Pb2MgS2Se [P-3m1], under biaxial strain of +3% in the (0001) plane, other dimensions fixed / SevenNet-l3i5 (machine-learned potential) / strain energy 16.07 meV/atom / average in-plane stress (tensile positive) 3.248 GPa
SnGeBi4Te8, two-dimensional structure / PBE (remark: doubtful) / electron affinity (EA) 5.03 eV